| compound | space group | system | theory | remark | mean electron effective mass [electron masses] |
|---|---|---|---|---|---|
| WGePbO6 | P2 | on the lattice of ZrGePbO6 | PBE | - | 1.39 |
| Hf2Zr2S3Se5 | P3m1 | - | r2SCAN | - | 0.46 |
| WMoS2Se2 | P-6m2 | - | r2SCAN | - | 0.44 |
| potassium hexafluoronickelate(IV) | Fm-3m | - | PBE | - | 2.85 |
| ZrPtS2Se2 | - | 2D sheet, +1.6% biaxial strain in its plane | PBEsol | doubtful: the k-points may have missed a band edge, or a crossing of bands | 0.44 |
| In2SeS | P-6m2 | - | r²SCAN+D3(BJ) | - | 0.13 |
| AlBN2 | P-4m2 | +2% biaxial strain in the (100) plane, other dimensions held | PBEsol+D3 | - | 0.42 |
| AgYF2I2 | R3m | - | r²SCAN+rVV10+SOC | doubtful | 0.57 |
| Mg5Cd2O7 | I4/mmm | +3% biaxial strain in the (001) plane, other dimensions held | PBE | - | 0.24 |
| Bi2InSbS6 | - | 2D sheet | r2SCAN | - | 0.22 |
| CdPO3 | R3 | -1.2% uniaxial strain along [0001] | LDA | doubtful | 1.58 |
| SnGeSSe | R3m | - | rSCAN | - | 0.28 |
| GeSi2N4 | P2_1/m | at 15 GPa | revPBE+D3(BJ) | - | 0.49 |
| alpha-cristobalite-like carbon dioxide | - | - | PBE | - | 1.03 |
| LuInGa2O6 | P-3m1 | - | PBEsol | - | 0.28 |
| phosphorus pentaselenide | Fdd2 | - | r2SCAN | - | 0.54 |
| BaSrHfSnO6 | Pmmm | -0.8% uniaxial strain along [010] | r2SCAN | - | 0.37 |
| SnPtS4 | P-3m1 | +2.25% biaxial strain in the (0001) plane, other dimensions held | PBE+D3(BJ) | - | 0.42 |
| boron nitride | P-6m2 | +2% biaxial strain in the (0001) plane | rev-vdW-DF2 | doubtful: the result may have an error that comes from the set-up or the analysis | 0.89 |
| Ga2CS | R3m | - | PBEsol | - | 0.31 |
| Ba2SnTiO6 | P4/mmm | -3% biaxial strain in the (001) plane, other dimensions held | TPSS | doubtful | 0.64 |
| PbSrHf2O6 | P4/mmm | - | revPBE | doubtful | 0.84 |
| Zr3Si3N8 | R3 | +2.4% biaxial strain in the (0001) plane | PBEsol | - | 0.90 |
| NbVO5 | Cm | -3.6% biaxial strain in the (001) plane, other dimensions held | mBJ | - | 2.07 |